DFT results

[r2SCAN meta-GGA] In₃GaV₄O₁₆ (C2): orientationally averaged effective hole mass (harmonic average) = 1.275 m₀, formation energy referenced to the P2/c phases of InVO₄ and GaVO₄ = 11.81 meV per atom
[r2SCAN meta-GGA] Ba2CaB2Se3S3 (P1) (remark: doubtful): orientationally averaged effective hole mass (harmonic average) = 0.747 m₀
[SCAN] MgSnGeO3 (Cm): orientationally averaged effective hole mass (harmonic average) = 1.813 m₀, median optical transition energy E_med = 5.436 eV
[DFT (PBEsol)] Fr₂AsOF₅ (I4mm) (remark: doubtful): orientationally averaged effective hole mass (harmonic average) = 2.579 m₀
[PBEsol+D3(BJ)] BaHSeI (Cmc2₁): orientationally averaged effective hole mass (harmonic average) = 1.817 m₀
[r2SCAN meta-GGA] Cd₆SO₅ (R3): orientationally averaged effective hole mass (harmonic average) = 0.256 m₀, formation energy referenced to the P63mc phases of CdO and CdS = 25.38 meV per atom
[LDA+U] Sr2V2O7 (C2/m): orientationally averaged effective hole mass (harmonic average) = 2.815 m₀
[r2SCAN meta-GGA] Y₃CuO₆ (P1̄) (remark: doubtful): orientationally averaged effective hole mass (harmonic average) = 1.409 m₀
[optB88-vdW] MgAgInSe3 (Cm) (remark: doubtful: the gap is so narrow that the bands may be inverted): orientationally averaged effective hole mass (harmonic average) = 0.865 m₀
[mBJ] Ba₂MgSi₂O₇ (P4̄2₁m): orientationally averaged effective hole mass (harmonic average) = 5.804 m₀
[optPBE-vdW] Cd₄ZnSe₅ (R3m): orientationally averaged effective hole mass (harmonic average) = 0.160 m₀
[r2SCAN+rVV10] CaSn₂Se₃ (C2/m): orientationally averaged effective hole mass (harmonic average) = 0.133 m₀